DFT results

Formula; Space group; System; Method; Remark; Result
Mg-Pd-Ga compound Mg3Pd3Ga2; Cmcm, #63; (001) surface plane, 19.6 Å thin film; MACE-MPA-0 (machine-learned potential); -; specific surface energy 0.90 J/m2
Nb3IrPt2; P4/mmm; (110) surface, 7.9 Å film; vdW-DF-C09; -; calculated bandgap energy 0.00 eV
Zr-Nb-Fe-Co compound ZrNbFe2Co2; Imm2, #44; -; DFT-PBEsol; -; "DOS within ~0.4 eV of EF 1.247 states/eV per atom; degree of spin polarisation around EF -12.58 %; highest spin moment of any atom 1.360 μB; energy of mixing ΔE_mix (reference states: ZrNbCo4 and ZrNbFe4, both in space group F-43m) -2.414 meV atom⁻¹"
T′-La4Ni3O8; -; Ni-site In (site 2 of 2), 1 out of 6; DFT-HSE06; doubtful: it includes the strain energy of another functional's geometry; substitutional energy -1.95 eV